Calculated properties

Task: estimate the r2SCAN result for an O vacancy near the interface of SiO2 on Si(001) (5.9 Å into the amorphous SiO2 from interface 1, total charge +1, reaction: Si-H-Si → Si-Si + H on a nearby anion) (remark: one path at one site in one model; not checked against measurements).
Answer: activation barrier in the forward direction 2.22 eV, E_a,rev 1.69 eV and reaction energy 0.53 eV